clean (100) facet of Cu, reaction MoCl5 → MoCl4* + Cl* at a full inhibitor layer of aniline (bound by aniline → C6H6N* + ½ H2; 3.9 per nm²), 1.01 nm² surface unit cell by r2SCAN+rVV10 (remark: the inhibitors move aside, over an unknown barrier) => Bader charge of the reacting Cu atom at the transition state 0.18 e, Bader charge of the reacting Mo atom at the transition state 1.60 e, Bader charge of the reacting Cl atom at the transition state -0.57 e